When Al2Ti2O7 (C2/c) (pressurized to 3 GPa) is calculated with PET-MAD-S 1.6 (machine-learned potential), the volume is 12 Å³ per atom.